Simulation summary

compound & symmetry & theory & birefringence & refractive index & experiment \\
\hline
tetragonal Pb₃SbF₉ & P4/nmm & r²SCAN, of the electrons alone, at long wavelengths & 0.032 & 1.766 & - \\
tetragonal RbBa₂TiO₄F & I4/mcm & r²SCAN, of the electrons alone, at long wavelengths & 0.102 & 1.819 & - \\
LiNb3O5F6 & C2/c & r²SCANh, of the electrons alone, at long wavelengths & 0.489 & 1.833 & - \\
rhombohedral Bi₂Ge₃Te₆ & R3̄m & r²SCAN, of the electrons alone, at long wavelengths & 1.226 & 6.255 & - \\
SrLa2Si2O8 & R-3m & r²SCAN, of the electrons alone, at long wavelengths & 0.047 & 1.943 & - \\
CaSnTe2 & P4/mmm & r²SCAN, of the electrons alone, at long wavelengths & 0.370 & 4.735 & - \\
orthorhombic perovskite calcium titanium trioxide & - & r²SCAN, of the electrons alone, at long wavelengths & 0.014 & 2.375 & size of the birefringence = 0.017 (perovskite, at 589 nm), refractive index = 2.35 (average index) \\
delafossite CuScO2 & R-3m & r²SCANh, of the electrons alone, at long wavelengths & 0.194 & 2.235 & - \\